DFT results

crystal & space group & system & theory & result \\
\hline
WPt$_{6}$Ti$_{5}$ & Cmmm & - & HSE06 & density of states within about 0.4 eV of the Fermi level 0.607 states/eV per atom \\
ordered NbSn$_{1.5}$Ge$_{0.5}$ & Fdd2 & - & r²SCAN+rVV10 & density of states within about 0.4 eV of the Fermi level 0.487 states/eV per atom \\
Ag$_{6}$SeO$_{6}$ & R-3 & lattice fixed to that of Ag$_{6}$TeO$_{6}$ & PBEsol & density of states within about 0.4 eV of the Fermi level 0.297 states/eV per atom \\
Ag$_{2}$NiSnS$_{4}$ & I-4 & - & PBEsol & density of states within about 0.4 eV of the Fermi level 0.586 states/eV per atom; shear modulus (Hill average) 11.57 GPa; Young's modulus (Hill average) 32.89 GPa; highest zone-centre vibration of the computed cell 323.5 cm⁻¹; largest spin moment on one atom 0.670 μB; Poisson's ratio (Hill average) 0.422 \\
MoCu$_{3}$RuNi$_{3}$ & Pmm2 & - & vdW-DF-cx & density of states within about 0.4 eV of the Fermi level 1.128 states/eV per atom \\
triiron boride & I-42m & biaxially strained by -3.6% in the (100) plane, cell otherwise fixed & HSE06 & density of states within about 0.4 eV of the Fermi level 0.304 states/eV per atom; spin polarisation near the Fermi level -33.66 %; largest spin moment on one atom 2.961 μB \\
mu-Nb$_{6}$Co$_{7}$ & - & pressurized to 15 GPa & PBEsol & density of states within about 0.4 eV of the Fermi level 1.199 states/eV per atom; spin polarisation near the Fermi level -0.20 %; largest spin moment on one atom 0.061 μB \\
HfNbTaTiC4 & P-1 & - & PBEsol & density of states within about 0.4 eV of the Fermi level 0.290 states/eV per atom \\